First-principles data

Formula & Space group & System & Method & Result \\
\hline
Ga4C3 & R-3m & on the lattice of Al4C3 & r2SCAN & lowest zone-center optical phonon frequency (negative if imaginary) 96.60 1/cm \\
MoAu$_{3}$ & R$\bar{3}$m, rhombohedral & in the unit cell of MoPd$_{3}$ & PBEsol & lowest zone-center optical phonon frequency (negative if imaginary) 62.52 1/cm \\
NbCoPb & F$\bar{4}$3m, cubic & - & HSE06 & lowest zone-center optical phonon frequency (negative if imaginary) 185.0 1/cm \\
laitakarite (Bi$_{4}$Se$_{3}$) & R$\bar{3}$m, rhombohedral & - & r2SCAN+rVV10 & lowest zone-center optical phonon frequency (negative if imaginary) 23.55 1/cm \\
CoNi$_{2}$Ag & R$\bar{3}$m, rhombohedral & - & PBEsol & lowest zone-center optical phonon frequency (negative if imaginary) 71.62 1/cm \\
CdHg$_{2}$In$_{3}$Sb$_{3}$Te$_{3}$ & Cm, monoclinic & - & PBEsol & lowest zone-center optical phonon frequency (negative if imaginary) 24.29 1/cm \\
La6SbAs3Se2 & C2 & - & r2SCAN & lowest zone-center optical phonon frequency (negative if imaginary) 82.06 1/cm \\
Sr2OTe & P4/nmm & - & PBEsol & lowest zone-center optical phonon frequency (negative if imaginary) 47.72 1/cm; average high-frequency dielectric constant 5.404; directionally averaged long-wavelength refractive index 2.325; birefringence Δn (n$_{e}$ − n$_{o}$) -0.109 \\